Computed values

[PBE] LaYCo4Cd4As4 in Pm: electronic DOS in a window of about ±0.4 eV centered on the Fermi energy = 0.683 states/eV per atom
[PBE+U] RbCr3NbO9 in Pmn21: length of lattice vector a = 3.933 Å, b-axis lattice constant = 6.246 Å, lattice constant c = 14.85 Å
[PET-OMat-S (machine-learned potential)] RuAuAg2 in Pmm2 (remark: without LO-TO splitting): highest optical phonon frequency at Γ = 175 cm⁻¹
[LDA] Ga3Al3Sb3Bi2As in Cm, at 3 GPa (remark: doubtful): average electron effective mass = 0.15 m0
[SevenNet-l3i5 (machine-learned potential)] W3CoGe2Si6 in C2/m: lowest optical phonon frequency at Γ (imaginary shown as negative) = 70.74 cm⁻¹
[PET-OMat-S (machine-learned potential)] Sc2Pt8AlSb in R3m, at 3 GPa: atomic volume = 17.7 Å3/atom
[PBEsol] Ge2Si3 in C2/m, -1.2% biaxial strain in the (001) plane: theoretical E_g (direct) = 0.729 eV
[PBEsol] VNbO4 in I-4m2: length of lattice vector a = 3.857 Å, lattice constant c = 9.643 Å, mass density = 4.812 g/cm^3, mean nearest-neighbour (NN) spacing = 1.969 Å, shortest V–neighbor distance in the first coordination shell = 1.971 Å, distance from vanadium to the furthest atom in its first coordination sphere = 2.022 Å
[revPBE] Ag3Cu3Sn2 in Pm, +1.5% biaxial strain in the (001) plane: atomic volume = 18.0 Å3/atom
[WC] Pb2TiMnO6 in P4/mmm: net magnetic moment μ = 0.30 μB/atom
[r²SCAN] PbSi2N4 in Cc: average electron effective mass = 0.25 m0
[GFN1-xTB (tight binding)] Si3C2Ge in P3m1, at 15 GPa: atomic volume = 13.4 Å3/atom
[r²SCAN] HgZn5Te6 in Cm, -1% biaxial strain in the (100) plane: length of lattice vector a = 7.607 Å, b-axis lattice constant = 12.99 Å, lattice constant c = 7.502 Å, mass density = 6.132 g/cm^3, mean nearest-neighbour (NN) spacing = 2.643 Å, shortest Te–neighbor distance in the first coordination shell = 2.617 Å
[PBEsol] FeCoPtNi in Pmmm, -1.2% biaxial strain in the (010) plane: atomic volume = 11.8 Å3/atom
[rVV10] ZnSiSe3 in Cm, at 2 GPa: distance from silicon to the furthest atom in its first coordination sphere = 2.527 Å, volume change = -6.533 %
[PBE+U] Cd3Cr2Si4O14 in C2: net magnetic moment μ = 0.26 μB/atom